C₂CrTi in R3̄m | RPBE (remark: doubtful: it includes the strain energy of another functional's geometry) | formation energy -0.38 eV per atom
Ge₂P₃Si in Cm, 2D slab, 1 layer | DFT (LDA) (remark: doubtful: it includes the strain energy of another functional's geometry) | formation energy 0.03 eV per atom
Zn5Se4Te in R3m | PET-OMat-S (machine-learned potential) | formation energy -0.65 eV per atom
chalcopyrite AgAlTe₂ | DFT-PBEsol | formation energy -0.30 eV per atom
Cd₃SeTe₃Zn in R3m | WC (remark: doubtful: it includes the strain energy of another functional's geometry) | formation energy -0.41 eV per atom
SSeW in R3m | DFT (LDA) | formation energy -0.82 eV per atom
NbSe₄W in Cm | MACE-MPA-0 (machine-learned potential) (remark: doubtful: it includes the strain energy of another functional's geometry) | formation energy -0.71 eV per atom
Al₂GaIn₃S₃Se₃ in Cm | r2SCAN+rVV10 (remark: doubtful: it includes the strain energy of another functional's geometry) | formation energy -0.76 eV per atom
BiGe₂SbSeTe₄ in Cm | MACE-MPA-0 (machine-learned potential) | formation energy -0.15 eV per atom
ClNOs₂P₂ in Pc | DFT (LDA) | formation energy -0.09 eV per atom
Mg₃O₅Zn₂ in Immm | PBE+D3(BJ) (remark: doubtful: it includes the strain energy of another functional's geometry) | formation energy -2.23 eV per atom
Al2InB3Sb6 in Cm | AM05 (remark: doubtful: it includes the strain energy of another functional's geometry) | formation energy 0.39 eV per atom
CsCl-type AlFe | DFT (r2SCAN) (remark: doubtful: it includes the strain energy of another functional's geometry) | formation energy -0.11 eV per atom [experiment: formation enthalpy = -12.2 kcal/mol (B2)]
Nb₂O₈ScY in P2 | SevenNet-0 (machine-learned potential) | formation energy -3.07 eV per atom
VCr2Ta3C6 in P3 | DFT (LDA) | formation energy 0.07 eV per atom
HfGeZr2O8 in P-42m | SevenNet-0 (machine-learned potential) | formation energy -2.99 eV per atom